Simulation summary

According to r²SCAN, orthorhombic Ge4La2Zn3 in Cmce has a reflectance at a wavelength of 450 nm of 59 %, a reflectance at a wavelength of 550 nm of 57 %, a reflectance at a wavelength of 633 nm of 59 % and a reflectance at a wavelength of 650 nm of 60 %.
At the r²SCAN level, orthorhombic Ba2InZn3 in Fmmm shows a reflectance at a wavelength of 450 nm of 35 %, a reflectance at a wavelength of 550 nm of 47 %, a reflectance at a wavelength of 633 nm of 59 % and a reflectance at a wavelength of 650 nm of 60 %.
According to r²SCAN, Nb4GeC2P in P-6m2 has a reflectance at a wavelength of 450 nm of 49 %, a reflectance at a wavelength of 550 nm of 54 %, a reflectance at a wavelength of 633 nm of 53 % and a reflectance at a wavelength of 650 nm of 54 %.
According to r²SCAN, hexagonal Ca2Si5Sr2Zn3 in P-6m2 has a reflectance at a wavelength of 450 nm of 42 %, a reflectance at a wavelength of 550 nm of 47 %, a reflectance at a wavelength of 633 nm of 47 % and a reflectance at a wavelength of 650 nm of 47 %.
According to r²SCAN, Mg2PdAu4Zn in P4/mmm has a reflectance at a wavelength of 450 nm of 65 %, a reflectance at a wavelength of 550 nm of 67 %, a reflectance at a wavelength of 633 nm of 69 % and a reflectance at a wavelength of 650 nm of 71 %.
According to r²SCAN, monoclinic IrNi3Sb8 in P2/m has a reflectance at a wavelength of 450 nm of 59 %, a reflectance at a wavelength of 550 nm of 58 %, a reflectance at a wavelength of 633 nm of 56 % and a reflectance at a wavelength of 650 nm of 56 %.
At the r²SCAN level, Mo4InGaC2 in P-6m2 shows a reflectance at a wavelength of 450 nm of 48 %, a reflectance at a wavelength of 550 nm of 41 %, a reflectance at a wavelength of 633 nm of 51 % and a reflectance at a wavelength of 650 nm of 54 %.
According to r²SCAN, rhombohedral Ga9Sr5 in R-3m has a reflectance at a wavelength of 450 nm of 58 %, a reflectance at a wavelength of 550 nm of 58 %, a reflectance at a wavelength of 633 nm of 58 % and a reflectance at a wavelength of 650 nm of 58 %.